According to B2GP-PLYP-D3(BJ)//ωB97X-D3(BJ), gaseous IrF2Cl (name: chlorodifluoroiridium) (remark: not checked against measurements) has an ionisation energy (vertical) of 10.41 eV and a VEA of 2.78 eV.
According to CCSD(T)//ωB97X-D3(BJ), gaseous SbOBr2 (name: dibromooxoantimony) (remark: not checked against measurements; not a one-electron transition, so may not be a spectrum's first strong band) has an ionisation energy (vertical) of 10.20 eV.
According to r2SCAN-D4//ωB97X-D3(BJ), gaseous Ir(acac)3 (name: tris(acetylacetonato)iridium) (remark: not checked against measurements) has an ionisation energy (vertical) of 6.44 eV and an adiabatic ionization energy of 6.32 eV.
According to PBE0-D3(BJ)//ωB97X-D3(BJ), gaseous Si(OMe)2(OEt) (name: ethoxodimethoxosilicon) (remark: not checked against measurements) has an ionisation energy (vertical) of 7.59 eV, an adiabatic ionization energy of 6.07 eV, a VEA of 0.41 eV, an EA (adiabatic) of 1.31 eV and a vertical electron detachment energy of the anion of 2.18 eV.
At the ωB97M-V//ωB97X-D3(BJ) level, gaseous Co(allyl)(CO) (name: (allyl)(carbonyl)cobalt) (remark: not checked against measurements; spin-contaminated) shows an ionisation energy (vertical) of 6.99 eV and an adiabatic ionization energy of 6.77 eV.
According to ωB97M-V//ωB97X-D3(BJ), gaseous IrMe3 (name: trimethyliridium) (remark: not checked against measurements) has an ionisation energy (vertical) of 7.53 eV, an adiabatic ionization energy of 7.51 eV and an EA (adiabatic) of 0.59 eV.
According to B2GP-PLYP-D3(BJ)//ωB97X-D3(BJ), gaseous 4-MeC6H4NH2 (name: 4-methylaniline) has an ionisation energy (vertical) of 7.71 eV and an adiabatic ionization energy of 7.38 eV.
According to r2SCAN-D4//ωB97X-D3(BJ), gaseous nBuSH (name: 1-butanethiol) (remark: this method's mean absolute error is over its lab check's limit) has an ionisation energy (vertical) of 8.87 eV.
At the PBE0-D3(BJ)//ωB97X-D3(BJ) level, gaseous SiF(NMe2)2 (name: bis(dimethylamido)fluorosilicon) (remark: not checked against measurements) shows an ionisation energy (vertical) of 7.32 eV, an adiabatic ionization energy of 5.94 eV, a VEA of 0.36 eV, an EA (adiabatic) of 1.19 eV and a vertical electron detachment energy of the anion of 1.81 eV.
At the ωB97M-V//ωB97X-D3(BJ) level, gaseous AuCl (name: gold monochloride) (remark: not checked against measurements; includes a large, rough spin-orbit shift) shows an ionisation energy (vertical) of 10.28 eV and an adiabatic ionization energy of 10.28 eV.
At the PBE0-D3(BJ)//ωB97X-D3(BJ) level, gaseous RhI2 (name: rhodium diiodide) (remark: not checked against measurements; a ground state's spin is unsure) shows an ionisation energy (vertical) of 8.84 eV, an adiabatic ionization energy (rearranged cation) of 8.79 eV and an EA (adiabatic) of 3.40 eV.
At the r2SCAN-D4//ωB97X-D3(BJ) level, gaseous Zn(OH)(Me-amd) (name: (N,N'-dimethylacetamidinato)(hydroxo)zinc) (remark: not checked against measurements) shows an ionisation energy (vertical) of 7.63 eV and an adiabatic ionization energy of 7.43 eV.
According to PBE0-D3(BJ)//ωB97X-D3(BJ), gaseous P(SiH3) (name: (silyl)phosphorus) (remark: not checked against measurements) has an ionisation energy (vertical) of 9.66 eV, an adiabatic ionization energy (rearranged cation) of 8.03 eV, a VEA of 1.42 eV, an EA (adiabatic) of 1.61 eV and a vertical electron detachment energy of the anion of 1.72 eV.
At the B2GP-PLYP-D3(BJ)//ωB97X-D3(BJ) level, gaseous CFI (name: fluoroiodomethylene) shows an ionisation energy (vertical) of 9.75 eV and an adiabatic ionization energy of 9.18 eV.
At the PBE0-D3(BJ)//ωB97X-D3(BJ) level, gaseous AsClBr2 (name: dibromochloroarsine) shows an ionisation energy (vertical) of 10.10 eV.
At the r2SCAN-D4//ωB97X-D3(BJ) level, gaseous EtOH (name: ethanol) (remark: this method's mean absolute error is over its lab check's limit) shows an ionisation energy (vertical) of 10.29 eV.
According to PBE0-D3(BJ)//ωB97X-D3(BJ), gaseous SiFClBrI (name: bromochlorofluoroiodosilane) has an ionisation energy (vertical) of 10.03 eV and an adiabatic ionization energy of 9.83 eV.
According to B2GP-PLYP-D3(BJ)//ωB97X-D3(BJ), gaseous TaF4(NHtBu) (name: (tert-butylamido)tetrafluorotantalum) (remark: not checked against measurements) has an ionisation energy (vertical) of 10.14 eV, a VEA of 0.24 eV, an EA (adiabatic) of 0.75 eV and a vertical electron detachment energy of the anion of 1.42 eV.
At the PBE0-D3(BJ)//ωB97X-D3(BJ) level, gaseous MoO3 (name: molybdenum trioxide) (remark: not checked against measurements) shows an ionisation energy (vertical) of 11.37 eV, a VEA of 2.95 eV, an EA (adiabatic) of 3.14 eV and a vertical electron detachment energy of the anion of 3.37 eV.
According to B2GP-PLYP-D3(BJ)//ωB97X-D3(BJ), gaseous Bi(SH) (name: (sulfanyl)bismuth) (remark: not checked against measurements) has an ionisation energy (vertical) of 7.68 eV, an adiabatic ionization energy of 7.71 eV, a VEA of 1.26 eV, an EA (adiabatic) of 1.38 eV and a vertical electron detachment energy of the anion of 1.37 eV.
At the PBE0-D3(BJ)//ωB97X-D3(BJ) level, gaseous SeH(NH2) (name: amidohydridoselenium) (remark: not checked against measurements) shows an ionisation energy (vertical) of 9.26 eV, an adiabatic ionization energy of 8.30 eV, an adiabatic electron affinity for forming the anion as weakly bound fragments of 0.17 eV and a vertical detachment energy (VDE) of the anion as a loosely bound fragment complex of 2.49 eV.
At the ωB97M-V//ωB97X-D3(BJ) level, gaseous TaO2I (name: iododioxotantalum) (remark: not checked against measurements) shows an ionisation energy (vertical) of 10.20 eV, an adiabatic ionization energy of 9.81 eV and an EA (adiabatic) of 2.82 eV.
At the r2SCAN-D4//ωB97X-D3(BJ) level, gaseous CoMe(CO)4 (name: tetracarbonyl(methyl)cobalt) (remark: not checked against measurements; the double hybrid and the other functionals disagree) shows an ionisation energy (vertical) of 8.73 eV, an adiabatic ionization energy of 8.17 eV and an AEA (anion rearranges) of 1.40 eV.
According to PBE0-D3(BJ)//ωB97X-D3(BJ), gaseous RuO3F2 (name: difluorotrioxoruthenium) (remark: not checked against measurements) has an ionisation energy (vertical) of 12.86 eV, an adiabatic ionization energy (rearranged cation) of 10.23 eV, a VEA of 4.67 eV, an EA (adiabatic) of 4.93 eV and a vertical electron detachment energy of the anion of 5.14 eV.
At the B2GP-PLYP-D3(BJ)//ωB97X-D3(BJ) level, gaseous HfCl2(OEt) (name: dichloro(ethoxo)hafnium) (remark: not checked against measurements) shows an ionisation energy (vertical) of 7.27 eV, an adiabatic ionization energy of 7.00 eV, a VEA of 0.91 eV, an EA (adiabatic) of 0.94 eV and a vertical electron detachment energy of the anion of 1.03 eV.
According to r2SCAN-D4//ωB97X-D3(BJ), gaseous GeMe3(NH2) (name: aminotrimethylgermane) (remark: not checked against measurements) has an ionisation energy (vertical) of 8.68 eV and an adiabatic ionization energy of 8.17 eV.
At the PBE0-D3(BJ)//ωB97X-D3(BJ) level, gaseous Si(CH2tBu)(OMe)3 (name: trimethoxy(neopentyl)silane) (remark: not checked against measurements) shows an ionisation energy (vertical) of 9.35 eV and an adiabatic ionization energy of 8.65 eV.
According to r2SCAN-D4//ωB97X-D3(BJ), gaseous SI (name: sulfur monoiodide) (remark: not checked against measurements) has an ionisation energy (vertical) of 8.90 eV, a VEA of 2.29 eV, an EA (adiabatic) of 2.40 eV and a vertical electron detachment energy of the anion of 2.42 eV.
According to CCSD(T)//ωB97X-D3(BJ), gaseous ZnH(OtBu) (name: (tert-butoxo)hydridozinc) (remark: not checked against measurements) has an ionisation energy (vertical) of 9.47 eV and an adiabatic ionization energy of 9.08 eV.
At the ωB97M-V//ωB97X-D3(BJ) level, gaseous ZrCl2(OiPr) (name: dichloro(isopropoxo)zirconium) (remark: not checked against measurements) shows an ionisation energy (vertical) of 7.25 eV, an adiabatic ionization energy of 7.01 eV, a VEA of 0.83 eV, an EA (adiabatic) of 0.94 eV and a vertical electron detachment energy of the anion of 0.99 eV.
At the r2SCAN-D4//ωB97X-D3(BJ) level, gaseous GaMe(SMe) (name: (methanethiolato)(methyl)gallium) (remark: not checked against measurements) shows an ionisation energy (vertical) of 7.43 eV, an adiabatic ionization energy of 6.48 eV, a VEA of 1.02 eV, an EA (adiabatic) of 1.50 eV and a vertical electron detachment energy of the anion of 1.82 eV.
At the r2SCAN-D4//ωB97X-D3(BJ) level, gaseous TaF5(OH2) (name: aquapentafluorotantalum) (remark: not checked against measurements) shows an ionisation energy (vertical) of 12.89 eV, an adiabatic ionization energy (rearranged cation) of 11.67 eV, a VEA of 0.41 eV, an EA (adiabatic) of 0.47 eV and a vertical electron detachment energy of the anion of 1.67 eV.